First-principles data

Formula; Space group; Theory; Result
AgMn4Hf5; P4/mmm, tetragonal; DFT-r2SCAN; "nearest-neighbour Hf–Mn distance 2.68 Å; nearest-neighbour Hf–Ag distance 3.01 Å"
AuPt2; P-3m1, trigonal; DFT-r2SCAN; "Drude plasma frequency 7.04 eV; root mean square (RMS) electron velocity on the Fermi surface 4.97 ×10⁵ m/s; bulk resistivity × electron mean free path 5.90 ×10⁻¹⁶ Ω m²; smallest principal plasma frequency 6.26 eV; max. plasma freq. 7.40 eV; ρλ along the most favorable axis 5.20 ×10⁻¹⁶ Ω m²"
Bi2GdO4Br; P4/mmm, tetragonal; DFT-r2SCAN; "magnitude of the Bi quadrupole coupling constant 221 MHz; Bi NQR frequency ν_NQR (highest line) 36.8 MHz; EFG tensor eigenvalue Vzz for O 6.80 ×10²¹ V/m²; η of the EFG at O 0.89; magnitude of the O quadrupole coupling constant 4.21 MHz; O NQR frequency ν_NQR (highest line) 1.13 MHz"
tetragonal CoRh2Sb; -; DFT-r2SCAN; "ρλ product along the least favorable axis 20.1 ×10⁻¹⁶ Ω m²; spin polarization P of the electric current 52 %"